Calculated properties

An In atom (bonded to 5 O; 2.77 Å from the defect) at interstitial H (charge +1; as a hydroxyl; nearest metals Ga at 2.4 Å, Ga at 2.6 Å, In at 2.7 Å, In at 2.8 Å and In at 2.8 Å) in amorphous form of InGaZnO₄ was studied in HSE06 on r2SCAN geometries (remark: such values missed their lab check, which had only other elements; a learned potential made the glass), where its C_Q (e²qQ/h) of ¹¹⁵In equals 146 MHz.